Calculated properties

Formula; System; Functional; Remark; Cl 2p3/2 XPS BE shift (ref. Cl bonded to Cl in Cl2 gas, adsorbate-free surface WF added) [eV]
bare Al(111); "Cl atom (bonded to Al of the surface; one of 2 alike) of reacted Cl2 (split into 2 × Cl (on Al)), coverage 0.91 per nm²"; RPBE ΔSCF on r2SCAN+rVV10 geometries; "not checked against measurements; other products may be lower"; -5.78